First-principles data

(001)-oriented cubic ruthenium metal surface (Fm-3m, no. 225), 9.5-Å-thick slab by DFT-PBE → vacuum work function 4.83 eV; vs observed: Ru (P63/mmc): work function 5.52 eV ((001) face, macroscopic work function)
(001)-oriented orthorhombic molybdenum digermanide surface (Pnma, no. 62), 17.1-Å-thick slab by DFT-PBEsol → vacuum work function 4.00 eV
(11-20)-oriented hexagonal AgCo surface (P-6m2, no. 187), 9.3-Å-thick slab by DFT-PBEsol → vacuum work function 4.33 eV
IrPtGe2 (Pmn21), (100) surface, 5.5 Å film by DFT-r2SCAN → vacuum work function 4.78 eV
(11-20)-oriented rhombohedral Ti2CN surface (R-3m, no. 166), 9.0-Å-thick slab by DFT-PBEsol → vacuum work function 3.72 eV
(100)-oriented rutile vanadium(IV) oxide surface, 11.3-Å-thick slab by revPBE → vacuum work function 5.62 eV; vs observed: VO2 (P21/c): work function 4.81 eV
Fe2PCl, two-dimensional structure by DFT-PBEsol (remark: doubtful) → vacuum work function 5.49 eV
monoclinic PbGeSi6C6Sn2 (Pm, no. 6), two-dimensional structure, thickness of 2 layers by DFT-PBEsol (remark: doubtful) → vacuum work function 3.77 eV
(001)-oriented rock salt nickel monoxide surface, 10.2-Å-thick slab by DFT-PBE (remark: not the ground state; doubtful) → vacuum work function 4.28 eV; vs observed: NiO (NaCl type, Fm-3m): work function 5.55 eV
(110)-oriented cubic AlCuCo surface (F-43m, no. 216), 3.9-Å-thick slab by DFT-PBEsol → vacuum work function 4.14 eV
(11-20)-oriented rhombohedral CoFeSi4 surface (R-3m, no. 166), 7.6-Å-thick slab by DFT-PBEsol (remark: doubtful) → vacuum work function 4.90 eV
(010)-oriented orthorhombic MoW5 surface (Cmmm, no. 65), 6.8-Å-thick slab by DFT-PBE → vacuum work function 4.84 eV
(111)-oriented L12 Zn3Ti surface (Pm-3m, no. 221), 8.9-Å-thick slab by DFT-PBEsol → vacuum work function 4.14 eV
(100)-oriented orthorhombic osmium diboride surface, 5.8-Å-thick slab by DFT-r2SCAN → vacuum work function 5.13 eV
Zr (Fm-3m), (001) surface, 6.7 Å film by DFT (LDA) → vacuum work function 4.11 eV; vs observed: Zr (α, P63/mmc): work function 4.05 eV
TiCu (P-6m2), (11-20) surface, 4.1 Å film by DFT-PBEsol → vacuum work function 3.71 eV
NiRuSi2, (110) thin film, with a thickness of about 8 Å by r2SCAN+rVV10 → vacuum work function 4.81 eV
(010)-oriented monoclinic ordered Hf0.5Ti0.5Si surface (P2_1/m, no. 11), 3.7-Å-thick slab by DFT-PBEsol → vacuum work function 4.23 eV
(110)-oriented tetragonal WGeSi surface (I4mm, no. 107), 11.5-Å-thick slab by DFT-PBEsol → vacuum work function 4.42 eV
Ba2K5Sb3, (100) thin film, roughly 9 angstroms thick, using the ordered phase's crystallographic axes, outermost potassium atoms replaced by rubidium by DFT-r2SCAN (remark: doubtful) → vacuum work function 2.31 eV
NiCuO4 (Imma), (110) surface, 7.9 Å film by DFT-PBE → vacuum work function 6.67 eV
(110)-oriented tetragonal Al2CuCo surface (P4/mmm, no. 123), 8.1-Å-thick slab by DFT (LDA) (remark: doubtful) → vacuum work function 4.95 eV
(100)-oriented orthorhombic VRuO4 surface (Cmmm, no. 65), 13.0-Å-thick slab by AM05 → vacuum work function 5.22 eV
(100)-oriented orthorhombic NiTiSi2 surface (Pmn2_1, no. 31), 3.8-Å-thick slab by DFT-PBEsol → vacuum work function 4.56 eV
(001)-oriented B20 cobalt monogermanide surface (P2_13, no. 198), 6.9-Å-thick slab by DFT-r2SCAN → vacuum work function 4.48 eV
(100)-oriented tetragonal SnGaMn surface (P4/nmm, no. 129), 6.1-Å-thick slab by DFT (LDA) → vacuum work function 4.77 eV
hcp Ag (P63/mmc), (10-10) surface, 7.4 Å film by DFT-PBE → vacuum work function 4.39 eV; vs observed: Ag (phase not stated): work function 4.26 eV (relatively uncertain, photoemission)
(10-10)-oriented hexagonal molybdenum monocarbide surface (P6_3/mmc, no. 194), 10.0-Å-thick slab by DFT-PBE → vacuum work function 4.44 eV; vs observed: MoC (phase not stated): work function 3.8 eV
(10-11)-oriented trigonal tellurium surface (P3_121, no. 152), 11.6-Å-thick slab by DFT-PBE → vacuum work function 5.18 eV; vs observed: Te (P3121): work function 4.8 eV (approximate value)
(0001)-oriented hexagonal titanium monocarbide surface (P6_3/mmc, no. 194), 12.9-Å-thick slab by DFT-PBE → vacuum work function 4.10 eV; vs observed: TiC (Fm-3m): work function 3.35 eV (thermionic emission)
(11-20)-oriented hexagonal tantalum monophosphide surface (P-6m2, no. 187), 16.4-Å-thick slab by DFT-PBE → vacuum work function 4.21 eV
(110)-oriented tetragonal chromium monoboride surface, 5.1-Å-thick slab by r2SCAN+rVV10 (remark: doubtful) → vacuum work function 5.10 eV; vs observed: CrB (Cmcm): work function 3.02 eV (extrapolated to 0 K from linear high-temperature dependence)